formula	symmetry	system	method	remark	result
Ba3Ag3AuIn2	Cm	+1% biaxial strain in the (100) plane, other dimensions held	DFT-LDA	-	density of states within about 0.2 eV of the Fermi level 0.641 states/eV per atom
Ni2PdPtFe4	Cmmm, no. 65	-	DFT (PBEsol)	-	bulk modulus 216 GPa
MgNi2Sb	Fm-3m	-	DFT (PBEsol)	-	formation energy -0.3 eV per atom
Sc5Mn4Cu	P4/mmm	-	DFT (PBEsol)	-	volume 16 Å³ per atom
B5AlP5As	P3m1, no. 156	+1.5% strain applied along the [11-20] axis	DFT (r2SCAN)	-	mean transverse strain -0.184 %
Al4Pd2Sc3	P-6, no. 174	-	DFT (PBEsol)	-	bulk modulus 106 GPa
CoPtSe4	C2/m	-	SOGGA11	-	density of states within about 0.4 eV of the Fermi level 0.431 states/eV per atom
AsOF	Cc	+1% biaxial strain in the (100) plane	HSE06+D3	-	computed smallest direct gap 5.643 eV; hole mass (harmonic mean over directions) 1.638 m_e
Pt2HfY	P4/mmm, no. 123	-	rev-vdW-DF2	-	formation energy -1.1 eV per atom
Pt5Pd3Cr2	Pm, no. 6	without spin polarization	AM05	doubtful: it includes the strain energy of another functional's geometry	energy relative to the ferromagnetic start -21.01 meV per Cr atom
beta-tantalum heminitride	-	uniaxial strain ∥ [1-100]: +2.4%, transverse dimensions constant	r2SCAN+SOC	-	density of states within about 0.2 eV of the Fermi level 0.345 states/eV per atom; energy relative to the unstrained cell 11.07 meV/atom; uniaxial stress, positive in tension 10.94 GPa
SnMoS4	-	sheet, +3.2% biaxial strain in its plane	HSE12s	-	computed smallest direct gap 0.385 eV
Rh4Co4W	Cm, no. 8	(100) plane strained biaxially by +2%	hybrid DFT (HSE06)	doubtful: the run may have ended in a false, metastable or unconverged electronic or spin state	density of states within about 0.2 eV of the Fermi level 0.462 states/eV per atom; spin polarisation near the Fermi level -37.29 %; largest spin moment on one atom 2.252 μB
PdPt3Mn	Imm2, no. 44	-	MACE-MPA-0 (machine-learned potential)	not the ground state; without LO-TO splitting	highest zone-center phonon frequency 196 cm⁻¹
Hf3ZrSb4O2	Amm2	-	DFT (PBEsol)	-	density of states within about 0.2 eV of the Fermi level 0.187 states/eV per atom
Ti3Si	Fm-3m	-	revTPSS	-	formation energy -0.4 eV per atom